Calculated properties

At the GGA-PBEsol level, GeSiN2O (Cm) shows a conduction-band effective mass of 0.45 m0.

At the GFN1-xTB (tight binding) level, ordered Sn0.4Si0.6 (C2/m) shows an average volume per atom of 25.3 Å^3/atom.

At the r²SCAN level, K2SnBr6 (P2_1/c) (-1% biaxial strain in the (001) plane) (remark: doubtful) shows a harmonic mean of the directional hole effective masses of 3.510 m0.

At the rigid-ion Morse (force field) level, A-Nd2O3 (+1.5% biaxial strain in the (0001) plane) shows a strain-induced change in total energy of 3.610 meV/atom and an average in-plane stress (tensile positive) of 2.371 GPa.